Within r2SCAN, Re replacing W (site 3 of 3) in monoclinic Ta6W5Al (space group C2/m) (substituted fraction x = 1/10) is found to have a density of electronic states g(E) within roughly 0.4 eV on either side of the Fermi level of 0.596 states/eV per atom. A neutral O vacancy (site 3 of 4) in PbSeO4 (space group P21/c) (24-atom cell, from the pure elements) was studied in PBEsol, where its ΔEf equals 0.96 eV. Ru replacing Ti (site 1 of 2) in D024 TiPd3 (space group P6_3/mmc) (substituted fraction x = 1/12) was studied in r²SCAN+rVV10, where its substitutional energy equals 3.44 eV. A neutral Al vacancy (site 1 of 3) in orthorhombic WAl3 (space group Pmm2) (Al-rich environment, 32 atoms per supercell) was studied in r2SCAN, where its ΔEf equals 1.28 eV. A (100) film of LaRhSb2 (about 13 Å thick (on the ordered crystal's own axes)) was studied in PBEsol, where its unit-cell parameter a equals 4.351 Å, its unit-cell parameter b equals 10.23 Å, its mean nearest-neighbour distance equals 2.809 Å and its thickness d from the bottommost to the topmost atom equals 11.33 Å. an orthorhombic Sr2Pd(001) slab (space group Pnma) (9.6 Å thick film) was studied in PBEsol, where its density of electronic states g(E) within roughly 0.4 eV on either side of the Fermi level equals 0.634 states/eV per atom. Within LDA, Pb replacing Mo in TiMo2AlC2 MAX phase (substituted fraction x = 1/16) is found to have a density of electronic states g(E) within roughly 0.4 eV on either side of the Fermi level of 0.470 states/eV per atom. CoPt2Si3 (space group P21/m) was studied in PET-OMat-S (machine-learned potential), where its Debye temperature from elastic constants equals 347.1 K. a tetragonal AgCu4(110) slab (space group I4/mmm) (3.8 Å thick film) was studied in GAM, where its work function equals 4.43 eV. Within HSE06, orthorhombic AgCu9 (space group Pmmm) is found to have a density of electronic states g(E) within roughly 0.2 eV on either side of the Fermi level of 0.209 states/eV per atom. Within SevenNet-0 (machine-learned potential), the (101) surface of Ta4FeRh (space group P4/mcc) (5.9 Å film) is found to have an E_surf of 2.42 J m-2. a monoclinic La4Pd2Sn5(110) slab (space group C2/m) (8.6 Å thick film) was studied in vdW-DF-C09, where its work function equals 3.53 eV. triclinic AuN2Te (space group P-1) was studied in r²SCAN+D3(BJ), where its me* equals 0.74 m₀. YMnAl3 (space group Pm-3m) was studied in WC, where its mean atomic volume equals 18.4 Å^3/atom. orthorhombic CaPt2GaSi (space group Cmme) was studied in r2SCAN, where its unit-cell parameter a equals 5.876 Å, its unit-cell parameter b equals 5.917 Å and its lattice parameter c equals 10.33 Å. Within r²SCAN+D3(BJ)-ATM, a tetragonal Si4C(110) slab (space group I4_1/amd) (9.9 Å thick film) is found to have an E_surf of 1.41 J m-2. A neutral Al vacancy (next to 9 Al and 3 Ga) in rhombohedral Ag3Ga2Al6 (space group R-3m) (pure-element reservoirs, 44-atom supercell) was studied in PBEsol (remark: doubtful), where its ΔEf equals 0.58 eV. a tetragonal Sc5Co4Ga(110) slab (space group P4/mmm) (8.8 Å thick film) was studied in HSEsol, where its density of electronic states g(E) within roughly 0.2 eV on either side of the Fermi level equals 0.311 states/eV per atom and its maximum atom-resolved spin moment equals 1.704 Bohr magnetons. an orthorhombic SrAgAl2Si(100) slab (space group Imm2) (4.2 Å thick film) was studied in r2SCAN, where its E_surf equals 1.00 J m-2. Within PBEsol, a tetragonal SrCaAg2(110) slab (space group P4/mmm) (8.0 Å thick film) is found to have an E_surf of 0.63 J m-2. orthorhombic RbKAgP (space group Amm2) was studied in PBEsol, where its calculated width of the largest electronic gap close to EF equals 1.093 eV and its calculated HOMO-LUMO energy gap ΔEHL equals 1.093 eV. Within PBEsol, monoclinic V8Mo4Cr (space group C2/m) is found to have a density of electronic states g(E) within roughly 0.4 eV on either side of the Fermi level of 1.048 states/eV per atom, a G_VRH of 57.87 GPa, an E_VRH of 160.1 GPa, a VRH Poisson's ratio of 0.383, a longitudinal sound velocity vl (polycrystalline) of 6.179 km/s and a polycrystalline shear wave velocity of 2.690 km/s. A neutral Sr vacancy in hexagonal SrPd2Ga3 (space group P6/mmm) (pure-element reservoirs, 36-atom supercell) was studied in r²SCAN+SOC (remark: doubtful: it includes the strain energy of another functional's geometry), where its ΔEf equals 3.27 eV. W replacing As (3-fold site) in monoclinic As2Se3 (space group C2/m) (substituted fraction x = 1/12) was studied in PBEsol+SOC (remark: doubtful: the moment doesn't fit the electron count, so bands are partly filled on this k-mesh), where its total spin moment ms of the cell equals 2.485 Bohr magnetons, its maximum atom-resolved spin moment equals 1.373 Bohr magnetons and its maximum absolute m_orb over all atomic sites equals 0.168 Bohr magnetons. tetragonal Hf4IrAs (space group P4/mcc) was studied in HSE06 (remark: doubtful: it includes the strain energy of another functional's geometry), where its E_form equals -0.81 eV atom⁻¹. Within HSE06, the (100) surface of YNiGe2 (space group Cmcm) (4.0 Å film) is found to have a density of electronic states g(E) within roughly 0.2 eV on either side of the Fermi level of 0.481 states/eV per atom. an orthorhombic Y2Se2Te(100) slab (space group Immm) (8.4 Å thick film) was studied in WC (remark: doubtful: it includes the strain energy of another functional's geometry), where its E_surf equals 0.80 J m-2. tetragonal Ir2PdGa3 (space group P4/mmm) was studied in MACE-MPA-0 (machine-learned potential), where its mean atomic volume equals 14.4 Å^3/atom. Within PBEsol, Y replacing Sr in rhombohedral SrIrZn2 (space group R3m) (substituted fraction x = 1/8) is found to have a density of electronic states g(E) within roughly 0.4 eV on either side of the Fermi level of 0.464 states/eV per atom. a monoclinic Pd5Sn(100) slab (space group C2/m) (8.3 Å thick film) was studied in HSE06 (remark: doubtful: it includes the strain energy of another functional's geometry), where its E_surf equals 1.44 J m-2. Within r²SCAN+SOC, Ti2Ge (space group I4/mmm) is found to have an E_form of -0.64 eV atom⁻¹. Within revTPSS, a sheet of SbSe2 (space group C2/m) (1 layer) is found to have a me* of 0.40 m₀.